First-principles data

We ran PET-OMAD-S (machine-learned potential) on scandium indium yttrium nitride (Sc2InYN4) (Cmmm) (remark: without LO-TO splitting) and found that its highest phonon wavenumber at q = 0 (without LO–TO splitting) is 623 1/cm.
When Si5Ge3Sn2 (R3m) is calculated with DFT (PBEsol) (remark: without LO-TO splitting), the highest phonon wavenumber at q = 0 (without LO–TO splitting) is 467 1/cm.
We ran DFT (r2SCAN) on cadmium zinc lead oxide (CdZn3Pb2O8) (R-3m) (remark: without LO-TO splitting) and found that its highest phonon wavenumber at q = 0 (without LO–TO splitting) is 604 1/cm.
We ran PET-OMat-S (machine-learned potential) on GaAlB2Sb4 (Pmm2) (+2% equibiaxial strain in (001)) (remark: without LO-TO splitting) and found that its highest phonon wavenumber at q = 0 (without LO–TO splitting) is 487 1/cm.
When TiAs2O6H2 (P-3) is calculated with SevenNet-0+D3(BJ) (machine-learned potential) (remark: without LO-TO splitting), the highest phonon wavenumber at q = 0 (without LO–TO splitting) is 2113 1/cm.
We ran EAM (force field) on FePdPt2 (P4/mmm) (-1.5% uniaxial strain along [110]) (remark: without LO-TO splitting) and found that its highest phonon wavenumber at q = 0 (without LO–TO splitting) is 229 1/cm.
When intermetallic Sc8Zr2ZnIn (I4/mmm) is calculated with DFT (r2SCAN) (remark: without LO-TO splitting), the highest phonon wavenumber at q = 0 (without LO–TO splitting) is 232 1/cm.
We ran DFT (r2SCAN) on Pb2CaBiBr2Cl (P4/mmm) (remark: without LO-TO splitting) and found that its highest phonon wavenumber at q = 0 (without LO–TO splitting) is 193 1/cm.
We ran DFT (r2SCAN) on intermetallic Rh6ZnGaSn4 (P6/mmm) (remark: without LO-TO splitting) and found that its highest phonon wavenumber at q = 0 (without LO–TO splitting) is 297 1/cm.
We ran DFT (PBEsol) on intermetallic Hf2Mn3Ga (R-3m) (remark: without LO-TO splitting) and found that its highest phonon wavenumber at q = 0 (without LO–TO splitting) is 351 1/cm.
When calcium lutetium sulfide (Ca2LuS3) (P-3m1) is calculated with DFT (PBEsol) (remark: without LO-TO splitting), the highest phonon wavenumber at q = 0 (without LO–TO splitting) is 312 1/cm.
We ran DFT (r2SCAN) on CrAsSiO (P4/nmm) (remark: without LO-TO splitting) and found that its highest phonon wavenumber at q = 0 (without LO–TO splitting) is 471 1/cm.
We ran DFT (PBEsol) on YPtAu2 (P4/mmm) (remark: without LO-TO splitting) and found that its highest phonon wavenumber at q = 0 (without LO–TO splitting) is 176 1/cm.
When strontium cadmium phosphide (Sr2CdP2) (Cmc2_1) is calculated with hybrid DFT (HSE06) (remark: without LO-TO splitting), the highest phonon wavenumber at q = 0 (without LO–TO splitting) is 266 1/cm.
We ran DFT (PBEsol) on cesium indium bromide (CsInBr3) (Imm2) (-3% equibiaxial strain in (001)) (remark: without LO-TO splitting) and found that its highest phonon wavenumber at q = 0 (without LO–TO splitting) is 231 1/cm.
We ran DFT (PBEsol) on indium aluminum phosphide (InAlP2) (P3m1) (remark: without LO-TO splitting) and found that its highest phonon wavenumber at q = 0 (without LO–TO splitting) is 410 1/cm.
When magnesium cadmium mercury telluride (MgCd2Hg2Te5) (Imm2) is calculated with MACE-MPA-0 (machine-learned potential) (remark: without LO-TO splitting), the highest phonon wavenumber at q = 0 (without LO–TO splitting) is 234 1/cm.
When indium gallium aluminum phosphide (In2GaAlP4) (P3m1) (pressurized to 4 GPa) is calculated with GAM (remark: without LO-TO splitting), the highest phonon wavenumber at q = 0 (without LO–TO splitting) is 456 1/cm.
We ran hybrid DFT (HSE06) on rhombohedral GeTe (under uniaxial strain of +0.5% in the [1-100] direction) (remark: without LO-TO splitting) and found that its highest phonon wavenumber at q = 0 (without LO–TO splitting) is 155 1/cm. Measurements on unstrained GeTe (rhombohedral, R3m) find a highest zone-centre phonon of 122 cm⁻¹ (A1 mode, Raman).
We ran DFT (r2SCAN) on cadmium zinc telluride (CdZn3Te4) (P-4m2) (-0.8% equibiaxial strain in (001)) (remark: without LO-TO splitting) and found that its highest phonon wavenumber at q = 0 (without LO–TO splitting) is 194 1/cm.
We ran Stillinger-Weber (force field) on Hg3SSe2 (P3m1) (under uniaxial strain of -2.4% in the [11-20] direction) (remark: without LO-TO splitting) and found that its highest phonon wavenumber at q = 0 (without LO–TO splitting) is 341 1/cm.
We ran DFT (r2SCAN) on CoIr3Sb4Te4 (R3) (+2.4% equibiaxial strain in (0001)) (remark: without LO-TO splitting) and found that its highest phonon wavenumber at q = 0 (without LO–TO splitting) is 221 1/cm.
When cadmium mercury telluride (Cd5HgTe6) (P3m1) is calculated with Stillinger-Weber (force field) (remark: without LO-TO splitting), the highest phonon wavenumber at q = 0 (without LO–TO splitting) is 203 1/cm.
When yttrium gallium aluminum nitride (YGaAl2N4) (Pmm2) (uniaxially strained by +3.6% along [010], zero transverse strain) is calculated with DFT (r2SCAN) (remark: without LO-TO splitting), the highest phonon wavenumber at q = 0 (without LO–TO splitting) is 695 1/cm.